Sc2Sb2SeTe5 in Cm, No. 8 by DFT (LDA) → V/N 26.8 A^3/atom
Hf3VC4 in Pm-3m by SevenNet-0 (machine-learned potential) (remark: without LO-TO splitting) → highest phonon wavenumber at q = 0 (without LO–TO splitting) 654 cm-1
Ga8N5P3 in P3m1, No. 156 by SevenNet-0 (machine-learned potential) (remark: doubtful: it includes the strain energy of another functional's geometry) → formation energy 0.02 eV per atom
W2MoS6, ultrathin sheet, +0.5% biaxial strain in its plane by DFT-PBE → CBM depth below vacuum 4.17 eV
BiSb3Te6 in Pm by PET-OMat-S+D3(BJ) (machine-learned potential) → V/N 32.5 A^3/atom
Zn3SSeTe in P3m1, No. 156 by mBJ → directionally averaged hole effective mass (harmonic mean) 0.369 m_0
SnSi4Ge5 in I-4m2, No. 119 by SevenNet-0 (machine-learned potential) → V/N 23.2 A^3/atom
TiRu in Pm-3m, at 3 GPa by DFT-PBE → DOS within ~0.2 eV of EF 0.260 states/eV per atom, Fermi velocity averaged over the Fermi surface 7.127 10⁵ m/s